single Br atom inserted into amorphous W₂N, mean of the supercells, without zero-point correction / PBEsol on rescaled r2SCAN geometries (remark: not checked against measurements; a site's energy may be too low, if the glass itself settled; the glass itself settled at a saddle, which makes this unsure; a most stable site has a host atom moved to another place, and a lower one may have been missed; an unconverged hop may be higher; leaves out a cell with no converged saddle; for H in metallic glasses such barriers are mostly above the measured ones; a learned potential made the glass) / Ea,diff 4.22 eV
single F atom inserted into amorphous Ti₄₇N₃₃O₂₀, mean of the supercells, without zero-point correction / r2SCAN (remark: not checked against measurements; a site's energy may be too low, if the glass itself settled; a most stable site has a host atom moved to another place, and a lower one may have been missed; the glass itself settled at a site, which makes this unsure; the glass itself settled at a saddle, which makes this unsure; a cell of the glass isn't fully settled; the settled glass's own saddles weren't calculated, which makes the barrier unsure; for H in metallic glasses such barriers are mostly above the measured ones; a learned potential made the glass) / Ea,diff 2.67 eV